* ScAl (space group #221): RPBE + defect scattering theory (remark: not checked against measurements) ρ0 per at.% excess Al (dilute limit, Sc vacancies) 24.2 μΩ-cm